First-principles data

Q: What does PBEsol ΔSCF estimate give for orthorhombic strontium fluoride?
A: The estimated energy separation from the Ce³⁺ 5d state to the conduction band minimum is 0.38 eV.